We ran G₀W₀@PBEsol on monoclinic In2Cu2La [C2/m, no. 12] (start: PBEsol) and found that its Fermi-level renormalisation factor Z from one-shot GW on PBEsol is 0.71, its reduction in band dispersion at E_F by G₀W₀ corrections to PBEsol is -20 % and its occupied band width W_occ (G0W0 starting from PBEsol) is 9.03 eV.

We ran G₀W₀@PBEsol on triclinic Ti8Li5O16 [P1, no. 1] (start: PBEsol) and found that its Fermi-level renormalisation factor Z from one-shot GW on PBEsol is 0.555, its reduction in band dispersion at E_F by G₀W₀ corrections to PBEsol is -3 % and its occupied band width W_occ (G0W0 starting from PBEsol) is 0.94 eV.

We ran G₀W₀@PBEsol on hexagonal NbBaS3 [P63/mmc, no. 194] (start: PBEsol) and found that its Fermi-level renormalisation factor Z from one-shot GW on PBEsol is 0.62, its reduction in band dispersion at E_F by G₀W₀ corrections to PBEsol is -16 % and its occupied band width W_occ (G0W0 starting from PBEsol) is 6.46 eV.